Relaxed structures from a DFT study of Ca on Ga's site next to Si on Ga's site in GaN (P63mc)

They can include metastable forms, forms that only their symmetry keeps from distorting, and reference structures, such as a clean host or a free molecule. Many lattices were held, and may come from another functional. Learned potentials proposed many of the starting structures, and made any amorphous part.

A supercell with the defect (1 Ca, 34 Ga, 36 N and 1 Si atoms), relaxed in r2SCAN:
72
Lattice="-7.9599 2.7574 5.1846 7.9599 -2.7574 5.1846 4.7759 8.2721 5.1846" pbc="T T T"
N -0.016 1.828 1.956
Ga -1.608 0.91 2.603
Ga 1.589 0.931 2.601
N 6.315 -1.851 4.538
N -2.967 3.557 4.458
N 0.058 3.67 4.54
N -1.606 0.879 4.551
N 1.578 0.917 4.559
N 4.79 0.908 4.595
N 3.205 3.703 4.587
Ga 4.743 -0.934 5.184
Ga -3.175 1.837 5.184
Ga -0.019 1.836 5.177
Ga 3.181 1.843 5.194
Ga 6.396 1.819 5.181
Ga -1.545 4.567 5.181
Ga 1.606 4.606 5.189
Ga 4.807 4.563 5.196
Ga 3.187 7.354 5.186
N 6.348 7.355 6.96
N 4.752 -0.953 7.134
N -3.196 1.839 7.134
N -0.019 1.834 7.132
N 6.393 1.843 7.119
N -1.589 4.584 7.144
N 1.571 4.618 7.126
N 4.805 4.594 7.125
N 7.954 4.601 7.138
N 3.182 7.345 7.131
N -0.007 7.37 7.138
N 3.166 1.835 7.202
N -4.776 4.596 7.335
Ga 7.948 6.44 7.739
Ga -1.607 0.915 7.773
Ga 1.545 0.876 7.762
Ga 4.818 0.897 7.757
Ga 7.97 0.918 7.777
Ga -3.187 3.68 7.817
Ga 0.007 3.671 7.776
Ga 3.18 3.733 7.765
Ga 6.372 3.664 7.791
Ga 9.551 3.678 7.774
Ga -4.775 6.435 7.81
Ga -1.592 6.424 7.76
Ga 1.58 6.445 7.781
Ga 4.771 6.426 7.754
Ga -0.03 9.201 7.78
N 3.181 3.963 9.646
N 1.352 0.638 9.696
N 0.032 3.637 9.732
N 6.375 3.67 9.742
N 9.566 3.686 9.725
N -1.579 6.415 9.714
N 7.934 6.439 9.687
N 1.544 6.514 9.732
N 4.808 6.476 9.694
N -3.088 9.193 9.783
N -0.167 9.285 9.781
Ca 3.161 1.849 10.285
Si -1.663 10.088 10.348
Ga -0.054 1.792 10.373
Ga 4.788 4.643 10.358
Ga 7.961 4.605 10.361
Ga 1.585 4.659 10.364
Ga 3.193 7.332 10.366
Ga -0.042 7.381 10.379
Ga 6.37 7.364 10.357
N 1.595 4.603 12.323
N 4.777 4.601 12.33
N 3.196 7.34 12.332
N 6.358 7.332 12.291
Ga 4.787 6.428 12.965

A supercell with the defect (1 Ca, 34 Ga, 36 N and 1 Si atoms), relaxed in HSE06:
72
Lattice="-7.9599 2.7574 5.1846 7.9599 -2.7574 5.1846 4.7759 8.2721 5.1846" pbc="T T T"
N -0.016 1.828 1.956
Ga -1.607 0.91 2.602
Ga 1.589 0.934 2.603
N 6.314 -1.851 4.539
N -2.965 3.556 4.458
N 0.059 3.67 4.54
N -1.605 0.88 4.551
N 1.579 0.916 4.56
N 4.791 0.908 4.596
N 3.205 3.704 4.589
Ga 4.744 -0.934 5.183
Ga -3.172 1.839 5.183
Ga -0.017 1.836 5.177
Ga 3.181 1.843 5.192
Ga 6.395 1.819 5.182
Ga -1.544 4.567 5.178
Ga 1.606 4.607 5.189
Ga 4.807 4.564 5.197
Ga 3.186 7.356 5.186
N 6.349 7.355 6.961
N 4.752 -0.953 7.134
N -3.195 1.839 7.134
N -0.018 1.834 7.133
N 6.393 1.843 7.12
N -1.59 4.584 7.144
N 1.57 4.618 7.127
N 4.804 4.595 7.125
N 7.955 4.6 7.138
N 3.181 7.345 7.131
N -0.008 7.37 7.138
N 3.165 1.834 7.202
N -4.776 4.597 7.343
Ga 7.951 6.439 7.738
Ga -1.606 0.915 7.772
Ga 1.545 0.875 7.761
Ga 4.818 0.896 7.757
Ga 7.971 0.918 7.776
Ga -3.187 3.681 7.818
Ga 0.006 3.671 7.776
Ga 3.179 3.733 7.765
Ga 6.372 3.665 7.789
Ga 9.552 3.677 7.773
Ga -4.775 6.436 7.812
Ga -1.593 6.424 7.76
Ga 1.579 6.445 7.78
Ga 4.769 6.425 7.752
Ga -0.031 9.201 7.777
N 3.181 3.961 9.646
N 1.354 0.639 9.697
N 0.031 3.637 9.733
N 6.375 3.671 9.742
N 9.566 3.686 9.726
N -1.58 6.415 9.715
N 7.935 6.44 9.687
N 1.544 6.514 9.732
N 4.807 6.476 9.694
N -3.09 9.194 9.783
N -0.166 9.284 9.781
Ca 3.164 1.847 10.291
Si -1.663 10.087 10.347
Ga -0.055 1.79 10.373
Ga 4.786 4.643 10.355
Ga 7.959 4.604 10.359
Ga 1.586 4.658 10.362
Ga 3.192 7.335 10.364
Ga -0.043 7.379 10.378
Ga 6.369 7.363 10.355
N 1.596 4.602 12.324
N 4.776 4.602 12.33
N 3.196 7.34 12.332
N 6.357 7.332 12.29
Ga 4.788 6.428 12.962

A supercell with the defect (1 Ca, 34 Ga, 36 N and 1 Si atoms), relaxed in PBEsol:
72
Lattice="-7.9599 2.7574 5.1846 7.9599 -2.7574 5.1846 4.7759 8.2721 5.1846" pbc="T T T"
N -0.017 1.829 1.956
Ga -1.607 0.91 2.603
Ga 1.589 0.933 2.601
N 6.315 -1.851 4.538
N -2.967 3.557 4.458
N 0.058 3.67 4.54
N -1.605 0.878 4.55
N 1.578 0.918 4.558
N 4.79 0.908 4.594
N 3.204 3.703 4.586
Ga 4.743 -0.934 5.184
Ga -3.173 1.837 5.185
Ga -0.019 1.836 5.177
Ga 3.18 1.843 5.192
Ga 6.395 1.819 5.182
Ga -1.545 4.567 5.18
Ga 1.606 4.606 5.19
Ga 4.806 4.562 5.196
Ga 3.186 7.355 5.187
N 6.349 7.355 6.968
N 4.752 -0.952 7.133
N -3.195 1.838 7.134
N -0.019 1.835 7.132
N 6.392 1.844 7.119
N -1.59 4.584 7.143
N 1.571 4.617 7.126
N 4.804 4.594 7.125
N 7.954 4.6 7.138
N 3.182 7.345 7.131
N -0.007 7.37 7.138
N 3.166 1.835 7.199
N -4.776 4.596 7.333
Ga 7.95 6.439 7.741
Ga -1.606 0.915 7.773
Ga 1.546 0.878 7.761
Ga 4.818 0.896 7.757
Ga 7.97 0.918 7.778
Ga -3.187 3.681 7.816
Ga 0.006 3.671 7.777
Ga 3.179 3.732 7.765
Ga 6.372 3.665 7.791
Ga 9.551 3.678 7.774
Ga -4.775 6.435 7.809
Ga -1.592 6.424 7.76
Ga 1.58 6.444 7.782
Ga 4.769 6.425 7.756
Ga -0.029 9.201 7.779
N 3.18 3.96 9.647
N 1.354 0.647 9.694
N 0.03 3.639 9.732
N 6.375 3.67 9.742
N 9.566 3.686 9.725
N -1.579 6.415 9.714
N 7.935 6.439 9.688
N 1.545 6.512 9.732
N 4.808 6.474 9.696
N -3.094 9.19 9.78
N -0.16 9.281 9.779
Ca 3.165 1.848 10.287
Si -1.661 10.089 10.348
Ga -0.055 1.794 10.374
Ga 4.787 4.641 10.358
Ga 7.96 4.604 10.361
Ga 1.584 4.657 10.365
Ga 3.193 7.332 10.365
Ga -0.042 7.379 10.379
Ga 6.369 7.364 10.357
N 1.595 4.602 12.323
N 4.777 4.601 12.329
N 3.196 7.34 12.331
N 6.358 7.333 12.291
Ga 4.787 6.428 12.964

A supercell with the defect (1 Ca, 34 Ga, 36 N and 1 Si atoms), relaxed in RPBE:
72
Lattice="-7.9599 2.7574 5.1846 7.9599 -2.7574 5.1846 4.7759 8.2721 5.1846" pbc="T T T"
N -0.017 1.829 1.957
Ga -1.608 0.91 2.603
Ga 1.589 0.931 2.599
N 6.315 -1.851 4.537
N -2.975 3.562 4.461
N 0.058 3.67 4.54
N -1.608 0.878 4.552
N 1.578 0.918 4.557
N 4.79 0.908 4.595
N 3.205 3.704 4.585
Ga 4.742 -0.935 5.184
Ga -3.179 1.838 5.184
Ga -0.021 1.835 5.176
Ga 3.18 1.844 5.193
Ga 6.397 1.817 5.18
Ga -1.547 4.567 5.182
Ga 1.606 4.607 5.189
Ga 4.808 4.561 5.195
Ga 3.19 7.354 5.186
N 6.349 7.356 6.96
N 4.751 -0.952 7.134
N -3.196 1.839 7.134
N -0.018 1.834 7.132
N 6.392 1.844 7.118
N -1.59 4.583 7.144
N 1.57 4.617 7.126
N 4.805 4.593 7.125
N 7.954 4.6 7.139
N 3.183 7.345 7.131
N -0.006 7.371 7.138
N 3.165 1.835 7.2
N -4.776 4.596 7.324
Ga 7.948 6.441 7.739
Ga -1.607 0.915 7.772
Ga 1.547 0.879 7.763
Ga 4.816 0.898 7.756
Ga 7.969 0.918 7.778
Ga -3.188 3.681 7.815
Ga 0.007 3.67 7.776
Ga 3.18 3.732 7.765
Ga 6.373 3.664 7.793
Ga 9.551 3.678 7.773
Ga -4.776 6.435 7.807
Ga -1.591 6.424 7.759
Ga 1.581 6.444 7.782
Ga 4.771 6.425 7.754
Ga -0.03 9.202 7.783
N 3.18 3.956 9.65
N 1.358 0.643 9.699
N 0.034 3.636 9.732
N 6.375 3.669 9.745
N 9.567 3.687 9.725
N -1.577 6.413 9.712
N 7.934 6.439 9.686
N 1.543 6.515 9.733
N 4.809 6.475 9.694
N -3.087 9.192 9.784
N -0.166 9.287 9.782
Ca 3.159 1.849 10.286
Si -1.662 10.089 10.349
Ga -0.053 1.792 10.374
Ga 4.789 4.641 10.36
Ga 7.961 4.605 10.361
Ga 1.584 4.658 10.365
Ga 3.194 7.33 10.366
Ga -0.043 7.383 10.379
Ga 6.37 7.365 10.357
N 1.595 4.602 12.323
N 4.777 4.601 12.33
N 3.197 7.339 12.332
N 6.359 7.333 12.291
Ga 4.789 6.428 12.967
